{"formula": "CaMg8Ag4", "sg": "I4/mmm", "xc": "DFT-r2SCAN", "real part of the dielectric constant at a wavelength of 633 nm": -16, "imaginary part of the dielectric function at 633 nm": 8.6}
{"formula": "SeF", "sg": "P1", "xc": "r2SCAN+rVV10", "cell volume per atom [Å^3/atom]": 18.6}